Q: What does DFT-HSE06 give for the (010) surface of orthorhombic TlHgCl₃ [Pnma, No. 62] (8.6 Å thin film) (remark: doubtful: it includes the strain energy of another functional's geometry)?
A: The surface energy per unit area is 0.06 J/m2.

Q: What does DFT (LDA) give for Cd on the Mg site in cubic Mg₂Sc₆CO [Fm3̄m, No. 225] (1/6 substitution)?
A: The D(E) averaged from about 0.4 eV below to about 0.4 eV above E_F is 0.956 states/eV per atom.

Q: What does r2SCAN+rVV10 give for a 2D slab of trigonal cobalt(II) fluorosulfate [P3̄, No. 147] (number of layers: 1)?
A: The electron effective mass m* is 7.05 mₑ.

Q: What does SOGGA give for Ga6P5As [P31m]?
A: The m_h* (harmonic average over directions) is 0.226 mₑ.